First-principles data

At the DFT (r2SCAN) level, a $\mathrm{Pb_{As}}$ center in NiTi$_2$As (No. 2) (on 1 of 8 sublattice sites) shows a ΔE$_{sub}$ of 3.04 eV.
At the DFT (LDA) level, NiIrO$_4$ (No. 109) (remark: doubtful: it includes the strain energy of another functional's geometry) shows a formation energy of -1.21 eV atom⁻¹.
At the hybrid DFT (HSE06) level, a $\mathrm{Zr_{Ti}}$ center in TiBaS$_4$ (No. 15) (on 1 of 8 sublattice sites) shows a calculated largest spacing between adjacent energy levels near the Fermi level of 2.353 eV and a calculated E$_{gap}$ (HOMO-LUMO) of 2.353 eV.
According to r2SCAN0, W3MoSe3Te5 (Cm) has a calculated largest spacing between adjacent energy levels near the Fermi level of 1.792 eV and a calculated E$_{gap}$ (HOMO-LUMO) of 1.792 eV.